Q: What does r2SCAN meta-GGA give for Ca2CuAl2Si3 [P3m1]?
A: The bulk elastic modulus is 66 GPa.

Q: What does r2SCAN meta-GGA give for Zn3(BO3)2 [Pnnm]?
A: The bulk elastic modulus is 156 GPa.

Task: estimate the r²SCAN+rVV10 result for beryllium fluoride [C2/m].
Answer: bulk elastic modulus 12 GPa
Measurements on BeF2 (amorphous) find a bulk modulus of 19 GPa (adiabatic).

Q: What does r2SCAN meta-GGA give for BaLa3Ga4 [Pmmn]?
A: The bulk elastic modulus is 29 GPa.

Task: estimate the r²SCAN+rVV10 result for K2Ca4AuSnSb2 [I4/mmm].
Answer: bulk elastic modulus 28 GPa

Q: What does r2SCAN meta-GGA give for Aurivillius-phase strontium bismuth titanate [Cmc21]?
A: The bulk elastic modulus is 88 GPa.

Q: What does r²SCAN+U give for ZnMnMo4O8 [F-43m]?
A: The bulk elastic modulus is 163 GPa.

Task: estimate the r2SCAN meta-GGA result for TaNbPb [P4/nmm].
Answer: bulk elastic modulus 73 GPa

Q: What does r2SCAN meta-GGA give for Zr6CN [P-31c]?
A: The bulk elastic modulus is 132 GPa.

Q: What does r2SCAN meta-GGA give for FeAlSi [Fdd2]?
A: The bulk elastic modulus is 176 GPa.

Q: What does r2SCAN meta-GGA give for BaFe8CoSi4 [I4/mcm]?
A: The bulk elastic modulus is 96 GPa.

Task: estimate the r²SCAN+rVV10 result for LiNi4Zn4GaGe2 [Imma].
Answer: bulk elastic modulus 128 GPa

Task: estimate the r2SCAN meta-GGA result for Ni5AlSe [P4/mmm].
Answer: bulk elastic modulus 169 GPa

Task: estimate the r2SCAN meta-GGA result for Co2Ta5O14 [P42/mnm].
Answer: bulk elastic modulus 207 GPa

Q: What does DFT (PBEsol) give for Sc4Ti3WN8 [R-3m]?
A: The bulk elastic modulus is 268 GPa.

Q: What does r²SCAN+rVV10 give for Sr3PbSe4 [I4/mmm]?
A: The bulk elastic modulus is 49 GPa.

Task: estimate the r2SCAN meta-GGA result for La5Th3Ti4N14 [P4mm].
Answer: bulk elastic modulus 170 GPa

Q: What does r2SCAN meta-GGA give for Sc2HfZrCN3 [R3m]?
A: The bulk elastic modulus is 233 GPa.

Task: estimate the r²SCAN+rVV10 result for Y6RuTe2 [P-62m].
Answer: bulk elastic modulus 64 GPa

Task: estimate the r2SCAN meta-GGA result for Ni2Au3Zn2Ga [P4/mmm].
Answer: bulk elastic modulus 156 GPa

Task: estimate the r²SCAN+rVV10 result for LiCa3AlAs2S2 [R3m].
Answer: bulk elastic modulus 60 GPa

Q: What does r²SCAN+rVV10 give for HgSn13Se26 [P-1]?
A: The bulk elastic modulus is 29 GPa.

Q: What does r²SCAN+rVV10 give for MgZn3TeS3 [Cmc21]?
A: The bulk elastic modulus is 66 GPa.

Q: What does r2SCAN meta-GGA give for Ba5W4O15 [P63/mmc]?
A: The bulk elastic modulus is 121 GPa.